Calculated properties

ordered W0.5Mo0.5Se2 (space group Cm), 2D sheet, 2L; PBE+D3(BJ); average nearest-neighbour interatomic distance 2.530 angstrom; out-of-plane distance between the outermost atoms 9.737 angstrom; average spacing between adjacent layers 6.378 angstrom
tetragonal WSi2 (space group I4/mmm), (101) surface, 11.9 Å film; DFT (PBEsol); average nearest-neighbour interatomic distance 2.561 angstrom; film thickness measured between the outermost atomic centers 10.69 angstrom; closest atom–atom distance 2.533 angstrom